Calculated properties

trigonal Cs3Cl2Br in P-3m1; DFT (PBE); calculated smallest direct gap: 4.711 eV
trigonal HgBe3S2Te2 in P3m1; DFT (PBEsol); formation energy: -0.41 eV per atom